DFT results

Formula; Space group; System; Method; Remark; First-shell ⟨d⟩ at the As site [Å]
MgVAsO2F8; Cm; on the lattice of MgNbVO2F8; r2SCAN+D3(BJ); doubtful: two programs disagree under rVV10; 1.593
Ag₃As₁₁; Cm; -; HSE06 hybrid DFT; -; 2.491